Calculated properties

At the HSE06@PBE level, tungstenite (WS2) [P63/mmc] shows a calculated minimum vertical band gap of 2.326 eV. Experiment gives it a smallest direct gap of 1.98 eV (300 K, A exciton transition energy, exciton binding not added). At the CHGNet 0.3.0 (machine-learned potential) level, BaCaSn2O6 [P4/mmm] shows a volume per atom of 14.1 A^3/atom.